Computed values

r2SCAN run on Bi4CrS7 (space group C2/m, no. 12) finished: net magnetization = 0.3 Bohr magnetons per atom
r2SCAN run on Mg4Rh3Ag (space group I4/mmm, no. 139) (remark: metallic, and in good metals electrons carry most of the heat) finished: bulk-to-shear modulus ratio = 1.94, longitudinal sound velocity = 5.22 km/s, transverse speed of sound = 2.88 km/s, average elastic wave velocity v_m = 3.21 km/s, Debye temperature = 385 K, theoretical minimum κ_L = 0.99 W/mK
r2SCAN+rVV10 run on Cs4GaBr7 (space group C2, no. 5) finished: d_NN(Ga–Br) = 2.33 angstrom, d_NN(Cs–Br) = 3.44 angstrom
r2SCAN shifted to the HSE06 gap run on cubic rubidium hexafluorotitanate(IV) finished: refractive index extrapolated to infinite wavelength = 1.48, optical dielectric constant = 2.20, index of refraction at 589 nm = 1.50, Abbe number = 62, direct optical absorption onset E_onset at 1 μm⁻¹ = 7.40 eV, computed absorption onset relative to the band gap = 0.08 eV